compound & space group & system & method & result \\
\hline
HfZrPtSe6 & Cm, No. 8 & 2D sheet, N = 2 layers & optB86b-vdW & valence band maximum below the vacuum level 5.5 eV \\
TiCoCu2 & Fmmm, No. 69 & - & HSE06 & electronic DOS in a window of about ±0.4 eV centered on the Fermi energy 0.283 states/eV per atom \\
Ca6SeTe2S3 & C2, No. 5 & - & r2SCAN & volume per atom 27 Å³ per atom \\
Mg3BeGe4P8 & C2, No. 5 & - & PBEsol & volume per atom 21 Å³ per atom \\
Ir3Pt & R-3m, No. 166 & (11-20) facet, thickness t = 6.8 Å & r2SCAN & work function φ 4.9 eV \\
Y4SnSbSe2 & P2/m, No. 10 & - & rVV10 & electronic DOS in a window of about ±0.4 eV centered on the Fermi energy 0.309 states/eV per atom \\
Mg3Au4Zn & P4/mmm & - & r2SCAN & volume per atom 17 Å³ per atom \\
LiSrSb & P4/nmm, No. 129 & - & HSE06 & a-axis length 4.743 angstrom; unit-cell parameter c 7.387 angstrom; mass density 4.322 g/cm³; average nearest-neighbor distance ⟨dNN⟩ 3.034 angstrom; average distance d_avg from Sb to the 4 nearest atoms 2.879 angstrom \\
Hf3PtAl3Ge2 & P31m, No. 157 & neutral hafnium monovacancy, vs. pure elements, 27 atoms/cell & PET-OMAD-S (machine-learned potential) & energy of formation 1.7 eV \\
MgZr3Ni8 & Cm & - & r2SCAN & a-axis length 8.394 angstrom; unit-cell parameter b 4.846 angstrom; unit-cell parameter c 8.420 angstrom \\
La3SnO2 & I4/mmm, No. 139 & neutral lanthanum self-interstitial, 30-site supercell & PBEsol & electronic DOS in a window of about ±0.4 eV centered on the Fermi energy 0.501 states/eV per atom \\
AgAlO2 & Pna21, No. 33 & indium incorporated on the silver sublattice, substituted fraction x = 1/8 & r2SCAN & substitution energy -0.6 eV \\
TiN3Cl3 & P-1, No. 2 & oxygen incorporated on the chlorine sublattice (site 3 of 3), 8.33% O substitution & LDA & M_tot per cell 1 Bohr magnetons; maximum spin magnetic moment on a single atom 0.391 Bohr magnetons \\
Sr2MnO3Cl & P4/nmm, No. 129 & (1 0 0) facet, thickness t = 9.6 Å & HISS & net magnetization 0.6 μ_B/atom \\
Fe2TlSe2 & I4/mmm, No. 139 & (1 0 0) facet, thickness t = 5.4 Å & PBEsol & work function φ 4.4 eV \\
CdHg5Te6 & Pm & - & HSE06 & calculated electronic gap between occupied and empty levels 0.104 eV \\